| Crystal | Symmetry | Functional | G [GPa] | Young's modulus E [GPa] |
|---|---|---|---|---|
| chalcopyrite magnesium silicon phosphide | - | LDA | 33 | 87 |
| HgAg2SiTe3Se | Cm | r2SCAN+rVV10 | 11 | 31 |